| Formula | Space group | Case | Theory | Remark | Result |
|---|---|---|---|---|---|
| HfSSe | - | 2D sheet, under an in-plane biaxial strain of +0.8% | PBEsol | - | mean nearest-neighbour distance 2.583 angstrom; thickness d from the bottommost to the topmost atom 2.986 angstrom; minimum first-shell coordination distance d_min of Hf 2.539 angstrom; d_max from Hf to its first coordination shell 2.672 angstrom |
| rhombohedral As2MgTl2 | R-3m | - | PBE+D3(BJ) | doubtful; without LO-TO splitting | highest-frequency Γ mode without LO–TO splitting 316 cm-1 |